Simulation summary

PBEsol gives the band of the bend of OH bonded to Hf (the higher in wavenumber of 2 such; one mode per cell) at the reacting site after the step O-Hf(NEtMe)(OH)2* + H2O → O-Hf(OH)3* + HNEtMe (earlier: Hf(NEtMe)4 binds at O-H and loses NEtMe as HNEtMe, then H2O replaces the grafted group's NEtMe with OH, releasing HNEtMe (twice)) on α-cristobalite SiO2(101) slab bearing 4.9 single silanols (≡Si-OH) per square nanometer of surface (supercell cross-section 1.6 nm²) (remark: not checked against measurements; the product may have lower forms; less sure, as it couples to atoms that were held) an infrared intensity (per cell, field normal to the surface) of 13 km/mol.